crystal; space group; case; theory; remark; result
clean Au(111) surface; -; "Cl atom (in ClH2Si; bonded to Si) of the adsorbed product of the step SiH2Cl2 → SiH2Cl* + Cl*, surface concentration Γ = 0.86 nm⁻²"; PBEsol ΔSCF on r²SCAN+rVV10 geometries; "its lab check passed, but had no case like this; the real surface's full reconstruction is left out; the product may have lower forms"; core-level Cl 2p3/2 binding energy (from the Fermi level, calibrated to one measured line) 198.69 eV
wurtzite gallium nitride; -; substitutional Mn impurity at the Ga site neighboring a substitutional Be impurity at the Ga site (Mn_Ga–Be_Ga), charge -1, spin 2, about Cs symmetry, nucleus: Be with 4 N at 1.82 to 1.83 Å, part of the defect, 3.13 Å from the atom with the most spin; DD-PBE0 on HSE06 geometries; -; "isotropic ⁹Be hyperfine coupling a -0.87 MHz; axial ⁹Be hyperfine coupling b (A∥ = a + 2b) -0.35 MHz; quadrupole coupling eQVzz/h of ⁹Be 0.11 MHz; net spin on the atom (in its Voronoi cell) 0.013 electrons"
gas-phase conversion of PtF6 to Pt(CH3S)F5 via protonolysis by CH3SH with release of HF; -; -; transition-state theory with Eckart tunneling on PW6B95-D3(BJ)//ωB97X-D3(BJ); "the same calculation in ωB97M-V missed its lab check on rates; in ωB97M-V at 300 °C it's limited by collisions, so only an upper bound; one step's saddle wasn't found in DFT; overstated, as the saddle lies below the reactants; strong spin-orbit coupling is left out"; "log10 of the rate constant in cm³ molecule⁻¹ s⁻¹ (100 °C, high-pressure limit) -9.5; log10 of the rate constant in cm³ molecule⁻¹ s⁻¹ (200 °C, high-pressure limit) -9.4; log10 of the rate constant in cm³ molecule⁻¹ s⁻¹ (300 °C, high-pressure limit) -9.4; log10 of the rate constant in cm³ molecule⁻¹ s⁻¹ (400 °C, high-pressure limit) -9.3"
saddle point for N migration into the Cu(100) surface; -; θ_N = 5.1 nm⁻² (3 atoms/cell), least-bound adatom between its lowest on-surface minimum and its lowest subsurface minimum at depth ≤ 2.15 Å, rest of the adlayer still adsorbed; rev-vdW-DF2; -; "vibrational frequency of N in the fixed host (lower of two modes across the path) 420 cm⁻¹; vibrational frequency of N in the fixed host (higher of two modes across the path) 633 cm⁻¹"
gas-phase protolysis Cu(iPr-amd) + (CH3)2NNH2 → Cu(CH3N(CH3)NH) + HiPr-amd; -; HiPr-amd: N,N'-diisopropylacetamidine, iPr-amd: N,N'-diisopropylacetamidinate; r²SCAN-D4//ωB97X-D3(BJ); the same calculation in ωB97M-V missed its lab check on transition metals' reaction enthalpies; reaction enthalpy at 298 K 20.6 kJ/mol
single Rh interstitial in low-density amorphous SiO2; -; defect charge +2, EF at mid-gap, mean over cells (lowest-energy site in each); r²SCAN+rVV10 on r²SCAN geometries; "not checked against measurements; the glass is a bond-switching model"; "solution energy (against bulk Rh) 6.46 eV; solution energy (against a free Rh atom) 0.68 eV"
pristine monoclinic HfO2(001); -; C atom (bonded to H and 2 C) of intact adsorbed hexafluoroacetylacetone (enol), surface concentration Γ = 0.95 nm⁻²; PBEsol ΔSCF on r²SCAN+rVV10 geometries; "its lab check passed, but had no case like this; the surface is metastable, as it has a lower form; at best metastable, as a reacted form is lower; a bond of the surface opens"; core-level C 1s binding energy (from the vacuum level of the adsorbate-free surface, calibrated to one measured line) 290.43 eV
amorphous In-Zn oxide (In:Zn = 2:1); -; nearest metal to an H on metal at an O vacancy holding one H (charge +1); HSE06 ΔSCF on r²SCAN geometries; "not checked against measurements; a learned potential made the glass; without the cell's charged background, about 0.2 eV higher per unit of positive charge; some sites include a lasting rearrangement of the glass"; "core-level Zn 2p binding-energy shift (relative to its element's mean in the defect-free film, mean over 7 sites where that is Zn) 0.37 eV; core-level Zn 2p binding-energy shift (relative to its element's mean in the defect-free film, lowest of 7 sites where that is Zn) -0.01 eV; core-level Zn 2p binding-energy shift (relative to its element's mean in the defect-free film, highest of 7 sites where that is Zn) 0.87 eV"
reaction Cu(Me-amd)* → Cu(CH3NC(CH3)NCH2)* + H* on Al-terminated θ-CuAl2(001) precovered with 16.4 H per nm²; -; 1.46 nm² cell, Me-amd: N,N'-dimethylacetamidinate; harmonic transition-state theory on optB88-vdW//rev-vdW-DF2; "the same calculation in rev-vdW-DF2 missed its lab check on clean surfaces' barriers; the surface itself rearranges; the layer rearranges into a higher form than its reference, and a lower one may exist; an adsorbed state may be short-lived; it may split as it lands; the barrier may be too high, as the path starts above the reactants' lowest state; the search may have missed a lower arrangement of the layer; may include a further rebuilding of the surface; may be too fast, as any rise to the separated fragments isn't counted"; "log10 of the forward rate constant in s⁻¹ (200 °C) 0.7; log10 of the forward rate constant in s⁻¹ (300 °C) 2.7; log10 of the forward rate constant in s⁻¹ (400 °C) 4.2"
tetragonal (P42/nmc) ZrO2 with Na on 6.25% of the cation sites and compensating vacancies on 4.69% of the O sites; -; stress-free, one quasi-random Zr30Na2O61 cell; GGA-PBEsol; the same calculation in r2SCAN+rVV10 missed its lab check; "mean static permittivity (at fixed strain) 37.5; lowest principal static permittivity (at fixed strain) 26.0; middle principal static permittivity (at fixed strain) 41.4; highest principal static permittivity (at fixed strain) 45.0"
cobalt; #194; hydrostatic tensile loading; GGA-PBEsol; "not checked against measurements; approximate; only a few wavevectors were tested"; "true stress at the first instability (by a soft phonon) 28.6 GPa; engineering mean linear strain at the first instability 6.3 %"
Al7BN8; #8; substitutional Pb impurity at the Al site (Pb_Al), ordered alloy, Wyckoff position 4b, coordinated by 4 N at an average distance of 1.90 Å; HSE; this method missed its lab check on levels; "zero phonon line (hole capture at charge 0) 3.19 eV; relaxation energy (hole capture at charge 0) 0.91 eV; mean phonon energy (hole capture at charge 0) 73 meV; lower bound on the Huang Rhys factor (hole capture at charge 0) 12.5; classical barrier to nonradiative capture (hole capture at charge 0) 1.43 eV; emission peak if radiative (hole capture at charge 0) 2.28 eV"